## cobalt disilicide (space group Fm$\bar{3}$m, cubic), bound O–vacancy pair, with the vacancy on the Si site,, O with 1 Si and 2 Co neighbors
r2SCAN+rVV10 on rescaled r2SCAN geometries results
remark: not checked against measurements
E$_{b}$ of interstitial O to the vacancy (no ZPE, E$_{b}$ > 0 for attraction): 0.42 eV
O–vacancy binding energy (relative to interstitial O, positive for attraction, with r2SCAN ZPE correction): 0.41 eV

## titanium silicon carbide (space group P6$_{3}$/mmc, hexagonal), bound O–vacancy pair, with the vacancy on the C site,, oxygen with 6 Ti in its first coordination shell
DFT-r2SCAN results
remark: not checked against measurements; the lowest interstitial has a host atom off its site, which may take a high barrier to reach
E$_{b}$ of interstitial O to the vacancy (no ZPE, E$_{b}$ > 0 for attraction): 3.43 eV
E$_{b}$ of interstitial O to the vacancy (with ZPE, E$_{b}$ > 0 for attraction): 3.43 eV